Simulation summary

monoclinic Sc3PtGe3 (space group C2/m, No. 12) by r2SCAN meta-GGA => formation energy from the elements -0.98 eV atom⁻¹